formula  symmetry  system  functional  result
InSiTe3  P-31m  S substituting for Si, 1 in 6  r2SCAN+D3(BJ)  a 7.129 Å; unit-cell edge length c 7.120 Å; ⟨dNN⟩ (dopant site, 4-fold coordination) 2.610 Å; change in cell volume per atom -0.115 %
Ag9Cu  C2/m  (110) surface, 11.2 Å film  r2SCAN+D3(BJ)-ATM  calculated band gap 0.00 eV
HgPPd5  P4/mmm  -  DFT-PBEsol  average DOS within approximately ±0.4 eV of the Fermi level 0.421 states/eV per atom
CaCuLaTe3  Cmcm  -  DFT-r2SCAN  a 4.355 Å; b-axis length 14.22 Å; unit-cell edge length c 11.96 Å
Ag2AlTe3 (010) surface  Cc  t_film = 6.6 Å  HISS  average DOS within approximately ±0.2 eV of the Fermi level 0.509 states/eV per atom
hexagonal ZrP  P63/mmc  S substituting for P (site 1 of 2), 1 in 16  DFT-PBEsol  average DOS within approximately ±0.4 eV of the Fermi level 0.308 states/eV per atom
TiCr3CuTe8  R3m  -  AM05  total magnetic moment per atom 0.61 μB/atom
silicon(IV) oxide  Cmc2_1  substitutional nitrogen on the oxygen site (site 2 of 5), 1 of 16 replaced  PBEsol+SOC  net magnetic moment of the simulation cell (spin only) 1 μ_B; maximum atom-resolved spin moment 0.538 μ_B; largest orbital moment magnitude on any atom 0.005 μ_B